First-principles data

| Compound | Case | Theory | Remark | Result |
|---|---|---|---|---|
| F_Ni in NiSi(111) (Ni/Si-terminated, site depth 0.5 Å) | b < a < c setting, F relaxes off-site | r2SCAN+rVV10 on rescaled rev-vdW-DF2 geometries | the same calculation in rev-vdW-DF2 missed its lab check on pure metals; a host atom moved far off its site; metastable, as the impurity lies lower away from the site | substitution energy with F referenced to HF(g) − ½ H2(g) and Ni to ferromagnetic bulk Ni 0.11 eV; ΔE_seg (this site minus the equivalent site at 4.0 Å depth) -3.15 eV |
| rutile-type TiO2–ZrO2 superlattice with (001) interfaces | alternating 2 and 1 cation planes, relaxed to zero stress, space group C2/c, ideal rutile axes with a ≤ b, single-domain response at constant strain and 0 K | r2SCAN+rVV10 with PBEsol's Born charges and ε∞ | this method missed its lab check; the rutile cell can't hold a distortion that may lower it; its symmetry isn't settled; undoped rutile TiO2 comes out much too soft | directionally averaged static relative permittivity ε_r 148; cross-plane static dielectric constant κ 105; static k-value in the a direction 169; static κ along the b axis 169; static dielectric constant along c 105 |
| wurtzite AlN with 33.3% Gd on the cation sublattice | (0001)-oriented film at 0% biaxial strain, single Al32Gd16N48 special quasirandom structure, monodomain | DFT-LDA | the same calculation in r2SCAN+rVV10 missed its lab check | effective thin-film piezoelectric coefficient d33,f (substrate-clamped, along the surface normal) 8.72 pm/V |
| T-phase (P42/nmc) HfO2 (101) film with 5 layers of metal ions and vacuum on both sides | indexing cell: 3.6 × 3.6 × 5.2 Å, adsorbates: none | r2SCAN+rVV10 | the same calculation in HSE06 missed its lab check; it may have no barrier to the lower form; only metastable; the k-mesh can miss a band edge | ionisation energy from the bulk band edge (mean of both faces) 7.68 eV |
| the aqueous oxidation of the Ge-Ge bond of Ge(GeH3)F2-GeH3 (a cluster model of germanium) by HO2⁻ | 3 further explicit waters, etchant at 1 mol/L, multistep oxidation | ωB97M-V/C-PCM//B3LYP-D4 | this method missed its lab check; probably too high, as this functional overestimates saddles with a long O-O bond; ωB97M-V's barriers for Ge and SiGe are far above those from measured etch rates | largest free energy barrier at 25 °C measured from the reactants or any preceding on- or off-pathway minimum 97.2 kJ/mol; log10(k_Eyring/s⁻¹) per bond at 25 °C with 1 mol/L etchant -4.2 |
| one N atom replacing one O atom in amorphous Ga-Zn oxide (Ga:Zn atomic ratio 1:5) | O site originally coordinated by Ga (1.81 Å) and two Zn (1.86 and 1.92 Å) | DFT (r2SCAN) | a learned potential made the glass; not checked against measurements, and a related check on crystals missed; the RPA puts such levels lower in energy; one site in one model; includes a lasting rearrangement of the glass | (-/+) CTL below the CBM 0.25 eV |
| 4H-SiC(0001) surface with each topmost Si atom terminated by one H atom | etch step (*C)3SiH + H2O(g) → (*C)2SiH(OH) + *CH (H2O breaking the Si-C back bond), supercell cross-section 0.98 nm² | r2SCAN+rVV10 | on the hexagonally stacked one of this polytype's two terraces | newly formed Si–O bond distance in the product state 1.66 Å; newly formed C–H bond distance in the product state 1.08 Å |
| polar orthorhombic (Pca21) ZrO2 with Si on 6.25% of the cation sites and uncompensated vacancies on 1.56% of the O sites | stress-free, one quasi-random Zr30Si2O63 cell, uniform polarization reversal with the polar and spacer layers swapping roles | DFT (PBEsol) | not checked against measurements | energy barrier for polarization reversal 33.9 meV per formula unit; energy difference between the reversed and initial states at fixed dopant positions 23.9 meV per formula unit; ½ΔP on switching, c-axis component 43.5 μC cm⁻² |